Task: estimate the HSE06 hybrid DFT result for Au2In (space group Fd-3m).
Answer: cell volume per atom 20.3 Å³/atom

Q: What does HISS give for ordered Cd0.25Hg0.75Te (space group R3m) (at 1.5 GPa)?
A: The cell volume per atom is 33.5 Å³/atom.

Task: estimate the r2SCAN+D3(BJ)-ATM result for ZnTiF6 (space group R-3).
Answer: cell volume per atom 12.5 Å³/atom

Task: estimate the HSE06 hybrid DFT result for W8AlB3 (space group P422).
Answer: cell volume per atom 12.9 Å³/atom